Computed values

ordered Bi2TeO8ICl (space group Cc)
functional: DFT (r2SCAN)
n-type DOS effective mass: 3.7 m₀
effective density of states in the conduction band at 300 K: 1.8e+20 cm^-3
E_CB2 − E_CB1: 0.00 eV
hole effective mass: 6.5 m₀
DOS effective mass m*_DOS (holes): 7.9 m₀
effective density of states at the valence band edge at 300 K: 5.6e+20 cm^-3

CuPtO2 (space group Pmmm)
functional: DFT (r2SCAN)
shortest Cu–O bond length: 1.96 angstrom
shortest Pt–O bond length: 2.03 angstrom

Ba3Pt4Zn4 (space group I-43m)
functional: DFT (r2SCAN)
average Bader volume of Ba: 25.8 Å3
average Bader volume of Pt: 29.6 Å3
average Bader volume of Zn: 14.0 Å3

Y7OsBr12 (space group R-3)
functional: r2SCAN+rVV10
cell volume per atom: 30.7 A^3/atom

Rb2UPuO6 (space group Fm-3m)
functional: r2SCAN+U
energy above the hull (EAH): 55 meV per atom
ρ_calc: 7.61 g/cm³

La5Ag4Sn (space group P4/mmm)
functional: DFT (r2SCAN)
calculated SOC-corrected band gap: 0.00 eV

Cu2In2SiS6 (space group Cc)
functional: DFT (r2SCAN)
bandgap pressure coefficient α_P: 6.7 meV/GPa
calculated bandgap volume deformation potential α_V: -0.32 eV
calculated slope of the minimum direct gap vs. ln(V/V_0): -0.32 eV
inverse volume compressibility: 48.0 GPa

scandium oxysulphide (Sc2O2S) (space group P63/mmc)
functional: DFT (r2SCAN)
m* of holes parallel to the (001) plane: 0.74 m₀
hole effective mass along the c axis: 6.2 m₀

Ni2Pt (space group Cmcm)
functional: DFT (r2SCAN)
average interband contribution to Im(ε) in the 800–2500 nm range: 49

Rb6CaI8 (space group R-3)
functional: hybrid DFT (HSE06)
calculated energy band gap: 4.74 eV

FeAlTeO6 (space group P-31c)
functional: r2SCAN+U
maximum sphere-projected spin moment: 4.11 Bohr magnetons
average spin splitting in the highest 1 eV of occupied states: 0.014 eV
avg. spin splitting (CBM to CBM + 1 eV): 0.007 eV
ΔE (lowest non-altermagnetic order minus lowest altermagnetic order): 7.8 meV per magnetic atom

Zr3AlC2 MAX phase (space group P63/mmc)
functional: DFT (r2SCAN)
mean net atomic charge of Zr from Bader analysis: 1.73 e
mean net atomic charge of Al from Bader analysis: -0.95 e
mean net atomic charge of C from Bader analysis: -2.12 e

HfNiGa4 (space group Cmcm)
functional: DFT (r2SCAN)
Ga 4p orbital occupancy per atom: 2.2
mean energy of the filled gallium 4p states measured from the Fermi level: -4.58 eV

Zr5TiN6 (space group C2/m)
functional: DFT (r2SCAN)
Zr 4d orbital occupancy per atom: 2.4
mean energy of the filled zirconium 4d states measured from the Fermi level: -4.38 eV
Ti 3d orbital occupancy per atom: 2.5
mean energy of the filled titanium 3d states measured from the Fermi level: -3.35 eV
N 2p orbital occupancy per atom: 4.2
mean energy of the filled nitrogen 2p states measured from the Fermi level: -5.32 eV

Mg3TiIr4 (space group P4/mmm)
functional: DFT (r2SCAN)
absorptive part of the interband relative permittivity at 3 eV: 15
absorptive part of the interband relative permittivity at 5 eV: 8.2

C13H9IN2O2 (space group P-1)
functional: hybrid DFT (HSE06)
calculated energy band gap: 2.76 eV

AgHgPS3 (space group Cc)
functional: r2SCAN+SOC
energy separation of the spin-split valence bands: 12 meV
conduction-band spin splitting: 0.00 meV
conduction-band spin-splitting coefficient α: 0.09 eV Å

AlSiP (space group P3m1)
functional: DFT (r2SCAN)
n-type DOS effective mass: 1.1 m₀
effective density of states in the conduction band at 300 K: 2.7e+19 cm^-3
E_CB2 − E_CB1: 0.44 eV
hole effective mass: 0.53 m₀
DOS effective mass m*_DOS (holes): 1.3 m₀
effective density of states at the valence band edge at 300 K: 3.8e+19 cm^-3

ScRh4ZnIn2 (space group P4/mmm)
functional: DFT (r2SCAN)
N_3d(E_F) of Sc in states/(eV·Sc atom): 0.16
N_4d(E_F) of Rh in states/(eV·Rh atom): 0.19
N_3d(E_F) of Zn in states/(eV·Zn atom): 0.010
N_5s(E_F) of In in states/(eV·In atom): 0.024
N_5p(E_F) of In in states/(eV·In atom): 0.12

Fr2S2 (space group Immm)
functional: r2SCAN+rVV10 shifted to the HSE06 gap
calculated onset–gap separation (E_onset − E_gap): 0.58 eV
direct optical absorption onset E_onset at 10 μm⁻¹: 4.15 eV
589 nm absorption coefficient due to k-conserving transitions: 0.00 per μm
theoretical maximum power conversion efficiency of a 0.5 μm thick solar cell from direct absorption: 6.0 %

Mn3Rh2Se8 (space group C2/m)
functional: DFT (r2SCAN)
mean net atomic charge of Mn from Bader analysis: 1.17 e
mean net atomic charge of Rh from Bader analysis: 0.39 e
mean net atomic charge of Se from Bader analysis: -0.54 e

BaMgAuAl2 (space group Imm2)
functional: DFT (r2SCAN)
bulk modulus B_0: 56 GPa

Ag2CuSnSe3S (space group Cm)
functional: r2SCAN+rVV10
intraband plasma frequency: 2.26 eV
v_F,rms: 2.86 ×10⁵ m/s
ρλ: 29.1 ×10⁻¹⁶ Ω m²
plasma frequency along the direction where it is lowest: 2.14 eV
largest intraband plasma frequency: 2.40 eV
ρ × λ (best axis): 25.5 ×10⁻¹⁶ Ω m²

TiFe2Pd8 (space group C2/m)
functional: r2SCAN+SOC
magnetocrystalline anisotropy coefficient: 0.18 MJ/m³
anisotropy energy E_ani: 0.088 meV per magnetic atom
anisotropy field B_a: 0.83 T
magnetic hardness parameter κ: 0.88
upper bound on (BH)_max: 57 kJ/m³
spin contribution to the magnetization: 0.54 T